H-decorated V_N near the interface between Si3N4 and the polar Al0.25Ga0.75N surfaces, 1.4 Å deep in a-Si3N4 on N-face Al0.25Ga0.75N (000-1), interface 2 by HSE06 (remark: one site in one model; one charge is only metastable; the passivant doesn't stay bonded at the defect; its depth differs with its charge; this method missed its lab check) => (+2/+1) charge transition level above the VBM of Al0.25Ga0.75N 5.12 eV